{"formula": "Y3HfN4", "sg": "Cmmm", "xc": "r²SCAN, with independent particles", "film extinction coefficient at 248 nm": 0.86, "film n at 248 nm": 2.38}
{"formula": "Ti6OF", "sg": "P-31c", "xc": "r²SCAN, with independent particles", "film extinction coefficient at 248 nm": 2.46, "film n at 248 nm": 1.21}
{"formula": "Rh7Ge", "sg": "Cmmm", "xc": "r²SCAN, with independent particles", "film extinction coefficient at 248 nm": 2.60, "film n at 248 nm": 1.19}
{"formula": "Sc6Zr2O", "sg": "C2/m", "xc": "r²SCAN, with independent particles", "film extinction coefficient at 248 nm": 1.97, "film n at 248 nm": 1.41}
{"formula": "Cu3MgFe2O8", "sg": "C2/m", "xc": "r²SCAN+U, with independent particles", "film extinction coefficient at 248 nm": 1.18, "film n at 248 nm": 1.67}
{"formula": "Sr2FeMoO6", "sg": "I4/m", "xc": "r²SCAN+U, with independent particles", "film extinction coefficient at 248 nm": 1.03, "film n at 248 nm": 2.12}
{"formula": "Sr2FeTaO6", "sg": "P21/c", "xc": "r²SCAN with the gap of HSE06, with independent particles", "film extinction coefficient at 248 nm": 0.48, "film n at 248 nm": 2.74}
{"formula": "Fe6Ge2B", "sg": "P-62m", "xc": "r²SCAN, with independent particles", "film extinction coefficient at 248 nm": 1.99, "film n at 248 nm": 2.33}
{"formula": "YScSi", "sg": "I4/mmm", "xc": "r²SCAN, with independent particles", "film extinction coefficient at 248 nm": 1.81, "film n at 248 nm": 2.19}
{"formula": "Fe4GeAs3", "sg": "Pm", "xc": "r²SCAN, with independent particles", "film extinction coefficient at 248 nm": 2.77, "film n at 248 nm": 2.40}
{"formula": "GdScSi", "sg": "I4/mmm", "xc": "r²SCAN, with independent particles", "film extinction coefficient at 248 nm": 1.84, "film n at 248 nm": 2.08}
{"formula": "TbFeO3", "sg": "R-3", "xc": "r²SCAN+U with the gap of HSE06, with independent particles", "film extinction coefficient at 248 nm": 0.73, "film n at 248 nm": 2.67}
{"formula": "AgAsSe", "sg": "Pnma", "xc": "r²SCAN+rVV10, with independent particles", "film extinction coefficient at 248 nm": 1.56, "film n at 248 nm": 1.88}
{"formula": "Sr2CoO4", "sg": "I4/mmm", "xc": "r²SCAN, with independent particles", "film extinction coefficient at 248 nm": 0.61, "film n at 248 nm": 1.95}
{"formula": "CaB2C2", "sg": "I4/mcm", "xc": "r²SCAN with the gap of HSE06, with independent particles", "film extinction coefficient at 248 nm": 0.77, "film n at 248 nm": 1.89}
{"formula": "ScCoSn", "sg": "Pnma", "xc": "r²SCAN, with independent particles", "film extinction coefficient at 248 nm": 2.28, "film n at 248 nm": 2.15}
{"formula": "Bi2O2S", "sg": "I4/mmm", "xc": "r²SCAN+rVV10 with the gap of HSE06, with independent particles", "film extinction coefficient at 248 nm": 2.41, "film n at 248 nm": 3.06}
{"formula": "Gd5Ni2Sb", "sg": "I4/mcm", "xc": "r²SCAN+rVV10, with independent particles", "film extinction coefficient at 248 nm": 2.06, "film n at 248 nm": 1.75}
{"formula": "AsSe2", "sg": "P-3m1", "xc": "r²SCAN+rVV10, with independent particles", "film extinction coefficient at 248 nm": 3.55, "film n at 248 nm": 1.74}
{"formula": "CoAsS", "sg": "Pmn21", "xc": "r²SCAN with the gap of HSE06, with independent particles", "film extinction coefficient at 248 nm": 2.78, "film n at 248 nm": 2.84}
{"formula": "Hf2PtCu", "sg": "Fm-3m", "xc": "r²SCAN, with independent particles", "film extinction coefficient at 248 nm": 2.20, "film n at 248 nm": 2.54}
{"formula": "ScZrN2", "sg": "P4/mmm", "xc": "r²SCAN, with independent particles", "film extinction coefficient at 248 nm": 1.15, "film n at 248 nm": 2.66}
{"formula": "Bi3OSe3", "sg": "P63/m", "xc": "r²SCAN, with independent particles", "film extinction coefficient at 248 nm": 2.30, "film n at 248 nm": 0.95}
{"formula": "Mg3NiO4", "sg": "Pm-3m", "xc": "r²SCAN+U with the gap of HSE06, with independent particles", "film extinction coefficient at 248 nm": 0.00, "film n at 248 nm": 2.20}